orthorhombic NbScSi₂ (space group Pmn2₁, #31), -1.2% biaxial strain parallel to (010); GGA-PBEsol; strain energy per atom 4.362 meV atom⁻¹; mean in-plane stress (negative in compression) -3.489 GPa
rhombohedral Hf₃N₂ (space group R3m, #160), -1.6% biaxial strain parallel to (10-10); CHGNet 0.3.0 (machine-learned potential); strain energy per atom 4.478 meV atom⁻¹; mean in-plane stress (negative in compression) -3.277 GPa
calcite-type cadmium carbonate, +0.75% biaxial strain parallel to (10-10); r²SCAN; c lattice constant 16.41 Å; crystal density 4.907 g cm⁻³; average nearest-neighbor distance ⟨d_NN⟩ 1.494 Å; minimum first-shell distance around Cd 2.303 Å; longest Cd–neighbour distance in the first coordination sphere 2.318 Å; strain perpendicular to the (10-10) plane -0.767 % [experiment: unstrained CdCO3 (G0_2 (calcite type), R-3c): a = 4.93, c = 16.27 Å; unstrained CdCO3 (otavite, R-3c): density = 5.03 g/cm³]
orthorhombic Pb₃SSe₂ (space group Immm, #71); PET-OMat-S (machine-learned potential); average volume per atom 29.0 A^3/atom
CsCl-type LiAg (space group Pm-3m, #221); GGA-PBEsol (remark: doubtful); Fermi velocity averaged over the Fermi surface 8.766 10⁵ m/s
ice VIII (water) (space group I4₁/amd, #141), applied [110]–[001] shear of +5.4%; HSE06@PBE; calculated minimum vertical band gap 7.528 eV [experiment: unstrained H2O (ice, P63/mmc): optical gap = 7.4 eV (ultraviolet absorption edge)]
hexagonal TiCa₃CAs₂ (space group P-6m2, #187), at a pressure of 1 GPa; optB88-vdW (remark: not the ground state); D(E) averaged from about 0.2 eV below to about 0.2 eV above E_F 0.582 states/eV per atom; near-E_F spin polarization 6.66 %; maximum local spin moment 0.686 μ_B
tetragonal PTO; GGA-PBE (remark: without LO-TO splitting); maximum zone-center phonon frequency (no LO-TO splitting) 749 cm^-1 [experiment: highest zone-centre phonon = 794 cm⁻¹ (tetragonal, single crystal, A1(LO3) mode, Raman)]
trigonal Al₃YB₂N₆ (space group P3m1, #156); DFT-LDA; calculated minimum vertical band gap 2.510 eV
CaCu5-type Cu₅La; SevenNet-0 (machine-learned potential); average volume per atom 15.8 A^3/atom
rhombohedral GaIn₂ScO₆ (space group R3, #146), +2% biaxial strain parallel to (0001); HSE; calculated band-gap energy 3.44 eV
rhombohedral CSi₉ (space group R3m, #160); WC; D(E) averaged from about 0.2 eV below to about 0.2 eV above E_F 0.073 states/eV per atom
rhombohedral FeScO₃ (space group R3c, #161); PET-OMat-S (machine-learned potential); lowest ω_opt(Γ) (< 0 if imaginary) 178.9 cm^-1
hexagonal Mo₃TiN₄ (space group P-6m2, #187); PET-OMat-S (machine-learned potential); bulk modulus B 321 GPa
tetragonal IrNaSi₃ (space group I4mm, #107); SevenNet-0 (machine-learned potential) (remark: doubtful: it relaxed to a cell whose proportions differ from the given one's by over 8%); C44 22.96 GPa; Poisson's ratio (Hill) 0.403; speed of sound (longitudinal, polycrystalline) 4.681 km/s; S-wave velocity of the polycrystalline material 1.891 km/s; Θ_D (elastic) 246.5 K
CuCd2GaTe4 (space group Cm); MACE-MPA-0 (machine-learned potential); Voigt–Reuss–Hill shear modulus 14.56 GPa; E_VRH 38.71 GPa; Poisson's ratio (Hill) 0.329; speed of sound (longitudinal, polycrystalline) 3.215 km/s; S-wave velocity of the polycrystalline material 1.622 km/s; Θ_D (elastic) 169.6 K
orthorhombic Hf₃ZrO₈ (space group Cmmm, #65); GGA-PBEsol; average volume per atom 12.5 A^3/atom
monoclinic Sn₄S₂SeTe (space group Pm, #6); MS2 (remark: doubtful: it includes the strain energy of another functional's geometry); formation enthalpy -0.37 eV per atom
tetragonal zirconium germanate (ZrGeO₄) (space group P4/nbm, #125); r²SCAN; calculated minimum vertical band gap 4.203 eV
rhombohedral HfGe₅N₈ (space group R-3m, #166); PBE0; calculated minimum vertical band gap 3.222 eV
orthorhombic MoW₂NbS₈ (space group Pmm2, #25), +2% (010) biaxial strain, out-of-plane dimension fixed; DFT-LDA; D(E) averaged from about 0.4 eV below to about 0.4 eV above E_F 0.224 states/eV per atom
hexagonal Sn₄Mn₆ScGe₂ (space group P6/mmm, #191); SCAN; D(E) averaged from about 0.4 eV below to about 0.4 eV above E_F 0.516 states/eV per atom; near-E_F spin polarization -20.91 %; maximum local spin moment 2.562 μ_B
Rb4PtPdC4 (space group P-3m1), +3% biaxial strain in the (0001) plane; PET-MAD-S 1.6 (machine-learned potential) (remark: without LO-TO splitting); maximum zone-center phonon frequency (no LO-TO splitting) 1810 cm^-1
orthorhombic copper(II) fluoride (CuF₂) (space group Pbca, #61), -1% axial strain in the [100] direction; r2SCAN+rVV10; magnetic moment per atom 0.00 μ_B/atom
HfZrO4 (space group Pban); MACE-MPA-0 (machine-learned potential); average volume per atom 11.5 A^3/atom
tetragonal CrVBa₂O₆ (space group P4/mmm, #123); GGA-PBEsol; formation enthalpy -2.61 eV per atom
Li5TaO5 (space group C2/m), +1.6% uniaxial strain along [100]; GGA-PBE; average volume per atom 10.1 A^3/atom
tetragonal Pb₂Cs₂Cl₃Br₃ (space group P-4m2, #115), +3% (001) biaxial strain, out-of-plane dimension fixed; GGA-PBEsol; reciprocal of the direction-averaged inverse hole effective mass 0.221 m_0
B2AlSb3 (space group Imm2); GGA-PBEsol; a 3.875 Å; lattice parameter b 11.77 Å; c lattice constant 5.610 Å; crystal density 5.373 g cm⁻³; average nearest-neighbor distance ⟨d_NN⟩ 2.337 Å
VSTe, freestanding sheet; RPBE (remark: doubtful); vacuum work function 4.53 eV
tetragonal LaLiSb₂ (space group P4/nmm, #129); GGA-PBEsol (remark: doubtful); D(E) averaged from about 0.2 eV below to about 0.2 eV above E_F 0.239 states/eV per atom
tetragonal TaRb₃O₈ (space group I-42m, #121); DFT-LDA; calculated minimum vertical band gap 3.383 eV